formula, symmetry, system, method, result, experiment
ordered Mg0.5Zn0.5O, "R-3m, rhombohedral", "N_O center, biaxial ε∥ = +2.4% in (0001) ({111} in cubic indices), 1/14 substitution", SevenNet-l3i5 (machine-learned potential), ΔE_sub 4.42 eV, -
Ru2CoNi, "Pmmm, orthorhombic", "Fe_Ru center, doped with 25% iron", vdW-DF-C09, mean density of states in a window of roughly ±0.4 eV centred on EF 1.372 states/eV per atom; spin polarization near the Fermi level -1.92 %; total magnetic moment per cell 4.034 μB; maximum spin magnetic moment on a single atom 2.251 μB, -
AlPO4, "I-4, tetragonal", "Ga_Al center, biaxial ε∥ = -1% on (001), doping level 1/8", DFT-PBEsol, calculated widest gap in the density of states around EF 5.573 eV; calculated energy gap between occupied and unoccupied states 5.573 eV, undoped AlPO4 (phase not stated): optical gap 8.1 eV
(001) NbIrSi surface, "Pnma, orthorhombic", 3.6 Å thick film, DFT-r2SCAN, electron work function 4.23 eV, -
CrF3, "R-3c, rhombohedral", -, DFT-HSE06, net magnetization 0.75 μB per atom, -
RuNi, -, "(101) surface slab, film thickness ~8 Å, {111}-oriented with respect to the parent cubic axes, Ag in place of the outermost Ni", DFT (LDA), electron work function 4.96 eV, -
Y2Sc3N5, C2/m, "neutral Sc vacancy (site 1 of 2), 30-atom cell", DFT-PBEsol, total magnetic moment per cell 1.061 μB; maximum spin magnetic moment on a single atom 0.122 μB, -
α-quartz GeO2, P3121, "(0001) surface, 9.4 Å film", DFT (LDA), geometric slab thickness excluding atomic radii 7.297 Å, -
(11-20) ordered Zn0.5Hg0.5Te surface, "R3m, rhombohedral", 4.5 Å thick film, r2SCAN+rVV10, CBM depth below vacuum 3.51 eV, -
MgCuAl2, "Cmcm, orthorhombic", "Au_Cu center, substituted fraction x = 1/8", MACE-MPA-0 (machine-learned potential), ΔE_sub -0.64 eV, -
Si, "Cmcm, orthorhombic", at a (11-20) biaxial strain of +1%, DFT-HSE06, calculated widest gap in the density of states around EF 1.091 eV; calculated energy gap between occupied and unoccupied states 1.091 eV, "unstrained Si (diamond structure, Fd-3m): band gap 1.11 eV"
TiSi, Cmmm, "(100) surface, 7.2 Å film", DFT-PBEsol, electron work function 3.96 eV, -